When triclinic Au12 Bi16 Ge1 La11 in P1 is calculated with HSEsol, the calculated band gap is 0.0 eV.